When W(CH3)5 adsorbed on W(110) is calculated with RPBE//rev-vdW-DF2 (remark: the same calculation in rev-vdW-DF2 missed its lab check; some starts fell apart, so it may be short-lived), the energy of formation from W(s), CH4(g) and H2(g) is 4.77 eV. When SiN* on Al-terminated θ-CuAl2(001) is calculated with optB88-vdW//rev-vdW-DF2 (remark: the same calculation in rev-vdW-DF2 missed its lab check), the energy of formation from NH3(g), SiH4(g) and H2(g) is -0.34 eV. When CH2C(CH)CH2O(ads) on Ru(10-15) is calculated with optB88-vdW//rev-vdW-DF2 (remark: the same calculation in rev-vdW-DF2 missed its lab check), the energy of formation from CH4(g), H2O(g) and H2(g) is 2.96 eV. We ran r2SCAN+rVV10//rev-vdW-DF2 on AlHI(ads) on Cu(111) (remark: the same calculation in rev-vdW-DF2 missed its lab check; an adsorbate has partly split) and found that its E_f relative to Al(s) and HI(g) is -2.21 eV. We ran r2SCAN on H interstitial in amorphous In-Ga-Zn-O (In:Ga:Zn = 1:1:4) (site-averaged, Fermi level at the conduction band minimum (n-type limit), ½H2 reference) (remark: a learned potential made the glass; not checked against measurements) and found that its ΔEf (charge +1) is -0.84 eV and its ΔEf for q = -1, considering only hydridic H for q = -1 is 1.13 eV. When SiClCH3 on the silicon-terminated PtSi(011) surface, Miller index referred to axes b < a < c is calculated with optB88-vdW//rev-vdW-DF2 (remark: the same calculation in rev-vdW-DF2 missed its lab check), the formation energy w.r.t. CH4(g) + SiH4(g) + HCl(g) + H2(g) is -1.33 eV. We ran rev-vdW-DF2 on SiHBr adsorbed on Si-terminated tetragonal MoSi2(112) (remark: this method missed its lab check) and found that its energy of formation from SiH4(g), HBr(g) and H2(g) is -1.54 eV. When Co(iPr-amd) adsorbed on Si-terminated CoSi2(111) (iPr-amd: N,N'-diisopropylacetamidinate) is calculated with r2SCAN+rVV10//rev-vdW-DF2 (remark: the same calculation in rev-vdW-DF2 missed its lab check), the formation energy relative to Co(s), CH4(g), NH3(g) and H2(g) is 5.67 eV. We ran RPBE//rev-vdW-DF2 on Ti(HCl)(NH2)Cp adsorbed on N/Ti-terminated TiN(100) (remark: the same calculation in rev-vdW-DF2 missed its lab check; some starts fell apart, so it may be short-lived) and found that its formation energy relative to Ti(s), CH4(g), HCl(g), NH3(g) and H2(g) is 7.35 eV. When RuCl2(CO)/RuSi(110) (CsCl-type, Ru/Si-terminated) is calculated with optB88-vdW//rev-vdW-DF2 (remark: the same calculation in rev-vdW-DF2 missed its lab check), the formation energy relative to Ru(s), CH4(g), H2O(g), HCl(g) and H2(g) is -0.09 eV. When CCN(ads) on Rh(211) is calculated with rev-vdW-DF2 (remark: this method missed its lab check), the energy of formation from CH4(g), NH3(g) and H2(g) is 3.23 eV. We ran HSE06 on oxygen vacancy near the a-Al2O3/a-InGa3Zn2O8 interface (5.2 Å deep in a-Al2O3 from interface 1, bonded to 4 Al, for EF at the valence band edge of a-InGa3Zn2O8 and O2 molecules as the reservoir) (remark: one site in one model; a lower structure may be missing; not checked against measurements) and found that its ΔEf, charge state +2 is -0.81 eV. When interstitial Cl in a-InGaZnO4 cooled at a rate of 3 K ps⁻¹ (site where it relaxes to chloride at q = -1, with a Cl–Zn bond of 2.41 Å and a Cl–In bond of 2.58 Å, Fermi level at the CBM, referenced to ½Cl2) is calculated with DD-PBE0 (remark: a learned potential made the glass; not checked against measurements; one site in one model), the ΔEf (charge -1) is -0.39 eV. When one added water molecule (whole or as two hydroxyls) in amorphous In-Ga-Zn oxide (In:Ga:Zn = 3:1:2) (at a site beside a void where it rests at charge 0 as two hydroxyls, with O bonded to Zn at 2.06 Å, In at 2.14 Å, and O bonded to Ga at 1.96 Å, In at 2.34 Å, Fermi level at the conduction band minimum, against water vapour) is calculated with r2SCAN (remark: a learned potential made the glass; not checked against measurements, and a related check on crystals missed; without dispersion; one site in one model), the ΔEf (charge 0) is -1.00 eV. We ran RPBE//rev-vdW-DF2 on CH3N(C)CH2CHCH2 adsorbed on Ni(111) (remark: the same calculation in rev-vdW-DF2 missed its lab check) and found that its energy of formation from CH4(g), NH3(g) and H2(g) is 6.66 eV. We ran optB88-vdW//rev-vdW-DF2 on NH2 on acac-precovered Ir(111) (1.9 acac/nm²) (1.61 nm² cell, acac: acetylacetonate) (remark: the same calculation in rev-vdW-DF2 missed its lab check on clean surfaces) and found that its formation energy relative to NH3(g) and H2(g) is -0.35 eV. We ran HISS on interstitial H near the interface of Si4O5N2 on Si(001) (1.9 Å into the amorphous Si4O5N2 from interface 2, bonded to 1 N at charge +1, bonded to 1 Si at charge -1, Fermi level at the VBM of Si, against H2 molecules) (remark: one site in one model; not checked against measurements) and found that its ΔEf, charge state +1 is -0.44 eV and its ΔEf, charge state 0 is 1.16 eV. We ran optB88-vdW//rev-vdW-DF2 on TiCpCl adsorbed on Al-terminated Al3Ti(110) (remark: the same calculation in rev-vdW-DF2 missed its lab check) and found that its formation energy relative to Ti(s), CH4(g), HCl(g) and H2(g) is 2.31 eV. We ran RPBE//rev-vdW-DF2 on CH3CHC(ads) on Al3Ta(110) with Al termination (remark: the same calculation in rev-vdW-DF2 missed its lab check) and found that its formation energy relative to CH4(g) and H2(g) is 3.83 eV. When Ni/Si-terminated NiSi(111) with adsorbed cyclo-C(CH2CH3)(SiH)CHCHCHCH is calculated with rev-vdW-DF2 (remark: this method missed its lab check; the surface itself rearranges), the energy of formation from CH4(g), SiH4(g) and H2(g) is 5.14 eV. When Co(PF3)3/CoAl(110) with mixed Al/Co termination is calculated with r2SCAN+rVV10//rev-vdW-DF2 (remark: the same calculation in rev-vdW-DF2 missed its lab check; some starts fell apart, so it may be short-lived; the slab's lower magnetic state isn't used), the formation energy relative to Co(s), HF(g), PH3(g) and H2(g) is -8.09 eV. We ran optB88-vdW//rev-vdW-DF2 on Ta(HBr)NBr2_ad on N-term. ε-TaN(10-11) (remark: the same calculation in rev-vdW-DF2 missed its lab check; some starts fell apart, so it may be short-lived) and found that its formation energy relative to Ta(s), HBr(g), NH3(g) and H2(g) is -6.04 eV. When interstitial O in amorphous In-Ga-Zn oxide (In:Ga:Zn = 2:1:2) (at a site where it rests at charge 0 as a peroxide ion, with O bonded to Zn at 2.00 Å, In at 2.14 Å, and O bonded to Zn at 1.93 Å, In at 2.27 Å, Fermi level at the conduction band minimum, against ½O2) is calculated with HISS (remark: a learned potential made the glass; not checked against measurements, and a related check on crystals missed; a single hole may be bound too weakly; one site in one model), the ΔEf (charge -1) is 0.07 eV. We ran r2SCAN on vacant O site near the boundary between non-crystalline SiO2 and non-crystalline InGaZnO4 (model 2) (a-InGaZnO4 side, 4.4 Å from interface 2, local coordination 1 Ga + 1 In + 1 Zn, Fermi level at the valence band maximum of a-InGaZnO4, O2 molecule reference) (remark: one site in one model; the defect moves or rebonds away from this site; not converged with the cell's size; a lower structure may be missing; not checked against measurements) and found that its ΔEf, charge state +2 is -0.79 eV.